First-principles data

rev-vdW-DF2//r2SCAN+rVV10 gives the reaction MoO2Cl2 → MoO2Cl* + Cl* at a full inhibitor layer of acetic acid (bound by AcOH → C2H3O2* + ½ H2; 7.6 per nm²), less one molecule per cell, on clean Ru(0001) (simulation cell cross-section 1.57 nm²) (remark: not checked against measurements) a reaction energy before product desorption, relative to the separated reactants of -0.34 eV.

r2SCAN meta-GGA predicts that interstitial Pt in wurtzite gallium(III) nitride (P63mc, hexagonal) (total magnetic moment 1 μB for q = +1 and 0 μB for q = 0) (remark: such energies were too low in their lab check) has a classical (Franck-Condon) emission energy for radiative electron capture at charge +1 of 1.13 eV, a vertical excitation energy from the defect level to the CBM, initial charge state 0 of 2.16 eV, a photon energy of vertical emission on hole capture at charge 0, if radiative of 0.21 eV and a vertical photoionization energy for hole emission from charge state +1 of 1.24 eV.

PBEsol on r2SCAN+rVV10 geometries gives perovskite SrTiO3:Nb,N (1 Nb_Ti + 1 N_O per 8 f.u.) (most stable configuration found, fully relaxed, P1 symmetry, pseudocubic a ≤ b ≤ c) (remark: not checked against measurements) a mean Born effective charge Z*_aa of Nb of 7.26 e, an average Born effective charge of Nb along the b axis of 7.32 e, an avg. Nb Born effective charge (BEC, cc component) of 7.73 e, a mean Born effective charge Z*_aa of O of -3.24 e, an average Born effective charge of O along the b axis of -3.26 e and an avg. O Born effective charge (BEC, cc component) of -2.97 e.

DFT-LDA gives wurtzite GaN co-doped with Ca (25% of cation sites) and Hf (25% of cation sites) (zero external stress, random alloy modelled by one Ga24Ca12Hf12N48 SQS, no domain walls) (remark: the same calculation in r2SCAN+rVV10 missed its lab check) a d33 of 32.1 pm/V, a d31 of -12.3 pm/V, a d15 of -4.4 pm/V and a d33,f piezo coefficient of a clamped thin film (c-axis direction) of 13.57 pm/V.

ωB97M-V//ωB97X-D3(BJ) gives gaseous LaCl3(SMe2) (name: trichloro(dimethyl sulfide)lanthanum) an energy of the optimised cation relative to the vertically ionised molecule of -1.46 eV and a change in anion energy upon geometry optimization from the neutral structure of -0.56 eV.

CCSD(T)//PBE0-D3(BJ) gives the gas-phase reaction SiF4(CO) → SiF4 + CO (remark: not checked against measurements; a ligand is only loosely held) a bond dissociation enthalpy, ΔH_298 of 2.4 kJ mol⁻¹.

r2SCAN + spin-orbit coupling + a Boltzmann size-effect model gives PtIn2 (Fm-3m, cubic) (orientation-averaged, single crystal, diffuse surface scattering (p = 0)) (remark: not checked against measurements; its bulk resistivity comes from a calculation that missed its lab check) a resistivity at 295 K for a film thickness of 5 nm of 15.2 uOhm cm, a resistivity at 295 K for a film thickness of 10 nm of 10.9 uOhm cm, a resistivity at 295 K for a film thickness of 20 nm of 8.59 uOhm cm and a resistivity at 295 K for a film thickness of 50 nm of 7.14 uOhm cm.

PBE0-D3(BJ) on r2SCAN+rVV10 geometries predicts that one Cl2 molecule in organosilicate glass (SiCOH) with one methyl group to three Si (modelled as Si30C10O55H30) (at one cell's bottleneck, centred 1.52 Å from the nearest atom of the undisturbed glass, closest contact Cl to H 2.46 Å) (remark: not checked against measurements; the glass is a bond-switching model; a lower path may be missing) has an activation energy of permeability (peak of the lowest-barrier path across the glass, gas-phase reference) of 0.49 eV and a diffusion barrier (highest point on the lowest-barrier path through the glass, relative to the lowest-energy site) of 0.96 eV.

r2SCAN meta-GGA predicts that Cl substituting for Al at the coincidence interface of Al-terminated θ-CuAl2(001) with O-terminated α-quartz SiO2(0001) (solute at the most compressed of the Al sites, 1.08 nm² of interface per solute, matching 3:5 surface unit cells, rotated 15°, SiO2 at 3.5% and -0.4% strain) (remark: not checked against measurements; an idealized interface, with no sites tried inside the SiO2; the partner has distorted; the solute relaxes over 1 Å off that site) has a solute segregation energy, referenced to a substitutional site in bulk CuAl2 (negative values favour segregation) of -2.22 eV.

HSE06 hybrid DFT gives an O self-interstitial in monoclinic zirconium dioxide (P21/c, monoclinic) (charge -1, spin 1/2, about C1 symmetry, nucleus: Zr with 7 O at 2.06 to 2.29 Å, 3.19 Å from the atom with the most spin) (remark: this charge is never the stable one; the isotropic part is numerically unsure by about 3 MHz; the isotropic part lacks core polarization) a ⁹¹Zr isotropic hyperfine coupling constant of 6.40 MHz.

DFT (PBEsol) gives CaPtAs (I41md, tetragonal) (DFT-r2SCAN optimised crystal structure) a ρλ along the a axis at constant λ of 19.2 ×10⁻¹⁶ Ω m², a ρ₀λ product along c (constant mean free path approximation) of 47.6 ×10⁻¹⁶ Ω m² and a resistivity-mean free path product ρλ in the constant-λ approximation (from the orientationally averaged conductivity) of 24.0 ×10⁻¹⁶ Ω m².

PBEsol + Landauer transport predicts that the Al-on-Rh point defect in the 52.2° asymmetric (3 -4 0)//(2 -11 10) Σ75 grain boundary of RhAl (CsCl structure) (areal antisite concentration of 6.01 nm⁻², lowest-energy geometry obtained) (remark: the same calculation in r2SCAN missed its lab check on pure metals' clean boundaries) has an AR of 4.58 fΩ m², an average electron reflection coefficient, incident from the (3 -4 0) grain of 66.3 %, an average electron reflection coefficient, incident from the (2 -11 10) grain of 66.1 % and a Landauer conductance per unit cross-sectional area of 0.1445 ×10¹⁵ S/m².

r2SCAN ΔSCF on r2SCAN+rVV10 geometries predicts that an O atom (in Cl3H2Hf2O3; bonded to 2 Hf) of the adsorbed product of the step Hf-O-H* + HfCl4 → Hf-O-HfCl3* + HCl (earlier: HfCl4 binds at O-H and loses Cl as HCl, then H2O replaces the grafted group's Cl with OH, releasing HCl (three times)) on low-cristobalite SiO2 (101) facet terminated by single silanols at 4.9/nm² (surface concentration Γ = 0.61 nm⁻²) (remark: not checked against measurements; the product may have lower forms) has an O 1s binding energy shift relative to O bonded to 2 H in gas-phase H2O of -3.49 eV, an O 1s BE shift, initial-state part (reference: O bonded to 2 H in gas-phase H2O) of 0.14 eV and an O 1s final-state shift (screening part only) vs. O bonded to 2 H in H2O(g) of -3.63 eV.

RPBE predicts that Al at the Σ11 (332)[1-10] STGB in bcc Mo (areal solute density 1/0.93 nm⁻²) (remark: only its sign in r2SCAN was checked against measurements) has a ΔW_sep per solute atom (Rice-Wang), solute at the most stable site of either fracture surface, negative for embrittlement of -0.66 eV.

r2SCAN+rVV10 predicts that one CO2 molecule in Si22C22O33H66 supercell representing low-k OSG (SiCOH) with one terminal methyl per Si (static, min.-energy site, 1 cell, d(center–nearest atom) = 1.25 Å in pristine glass, min. contact d(O···H) = 2.53 Å) (remark: the glass is a bond-switching model) has a net Bader charge on the molecule of -0.03 e, a maximum bond length in the molecule of 1.169 Å, a maximum displacement d_max of any glass atom of 3.16 Å and a glass strain energy of 0.08 eV.

HSE06 on r2SCAN geometries gives H in an interstitial site at the intrinsic (111) stacking fault in cadmium telluride (F-43m, cubic) (q = +1) (remark: not checked against measurements) a minimum segregation energy over sites in the planar fault, for the side of the polar fault on which the defect has the lower energy, negative if bound to the fault of -0.026 eV.

transition-state theory on r2SCAN+rVV10 gives the reaction MoOCl4 → MoOCl3* + Cl* at a full inhibitor layer of aniline (bound by aniline → C6H6N* + ½ H2; 4.5 per nm²), less one molecule per cell, on pristine TiN(100) (supercell area 1.78 nm², p_gas = 10 Pa) (remark: not checked against measurements; with estimated vibrations) an Arrhenius activation energy referenced to the adsorbed state at 400 °C of 0.62 eV, a lg(A/s⁻¹) for the forward reaction of the adsorbed reactant, T = 400 °C of 13.2, a base-10 logarithm of the unimolecular rate constant from the adsorbed state in s⁻¹ at 400 °C of 8.6, a log10(k_rev/s⁻¹) at 400 °C of 12.1 and a log10 of the site-normalised forward rate (s⁻¹) at 400 °C, reverse step neglected of 4.1.

HSE06 on r2SCAN geometries gives a Ga atom (bonded to 4 O; to 5 O without the defect; 3.86 Å from the defect) at an O vacancy (charge 0; the missing O was bonded to 3 Ga; nearest metals Ga at 1.2 Å, Ga at 1.9 Å, Ga at 2.5 Å, Ga at 3.3 Å and Ga at 3.4 Å) in amorphous Ga2O3 (remark: such values missed their lab check; a learned potential made the glass; includes a lasting rearrangement of the glass) a ⁷¹Ga QCC (C_Q) of -27.7 MHz.

transition-state theory on rev-vdW-DF2//r2SCAN+rVV10 (no better than guessing on published processes) gives the initial uptake of HfCl4 after the inhibitor butanal (100 Pa; a layer with a one-molecule gap in each cell wherever it stays) on bare Ru(0001) surface relative to amorphous SiO2 with 4.1 OH nm⁻² (10 Pa precursor partial pressure) (remark: this method missed its lab check on sticking probabilities; first steps on ideal surfaces, not a film's selectivity; one patch of a glass that a learned potential made; the slab has a lower form; this approach missed its lab check on selectivity; uptake on Ru(0001) may be too high) a log10[uptake rate on Ru(0001) / uptake rate on SiO2] at 150 °C of 0.1, a log10[uptake rate on Ru(0001) / uptake rate on SiO2] at 250 °C of 0.4 and a log10[uptake rate on Ru(0001) / uptake rate on SiO2] at 350 °C of 1.0.

B3LYP-D4/C-PCM predicts that intermediate IM2 in the Si-N bond-breaking reaction of OH⁻(aq) with the SiCN model cluster Si(NH2)3-NHSi(CH3)3 (3 further explicit waters, etchant at 1 mol/L, associative path; at this point: adduct) has a Si–N distance to the leaving group of 2.140 Å, a length of the new Si-O bond of 1.756 Å and an angle between the newly bound group and the leaving group at the reaction center of 179 °.

r2SCAN meta-GGA gives an O atom (bonded to 1 In, 1 Ga and 1 Zn; 3.62 Å from the defect) at an O vacancy (charge +2; the missing O was bonded to 2 In and 1 Ga; nearest metals In at 2.3 Å, In at 2.5 Å, Ga at 3.0 Å, In at 3.2 Å and Ga at 3.4 Å) in amorphous form of InGaZnO4 (remark: such values missed their lab check; a learned potential made the glass) a nuclear quadrupole coupling constant C_Q of ¹⁷O of -4.67 MHz and an EFG tensor asymmetry of 0.68.

r2SCAN+rVV10 predicts that (cyclopentadienyl)tris(dimethylamido)hafnium adsorbed on a full inhibitor layer of hexafluoroacetylacetone (enol) (bound by Hhfac → C5HO2F6* + ½ H2; 2.7 per nm²) on bare Cu(111) (1.48 nm² cell) (remark: not checked against measurements) has an E_ads of the molecule (negative = bound) of -0.68 eV.

r2SCAN+rVV10//rev-vdW-DF2 predicts that atomic I adlayer on W(110) (cell cross-section 1.14 nm^2) has an average formation energy per adsorbate at a coverage of 6.1 nm⁻², relative to gas-phase I2 of -2.53 eV, an average formation energy per adsorbate at a coverage of 7.0 nm⁻², relative to gas-phase I2 of -2.41 eV and an average formation energy per adsorbate at a coverage of 7.9 nm⁻², relative to gas-phase I2 of -2.17 eV.

scalar-relativistic LDA gives an isolated pair of neutral Pd and I atoms (lowest electronic state found, relative to the separate atoms) (remark: not checked against measurements) an interatomic potential at 0.8 Å of 670.2 eV, an interatomic potential at 0.9 Å of 424.0 eV, an interatomic potential at 1 Å of 270.3 eV, an interatomic potential at 1.1 Å of 171.0 eV, an interatomic potential at 1.2 Å of 107.9 eV and an interatomic potential at 1.3 Å of 68.22 eV.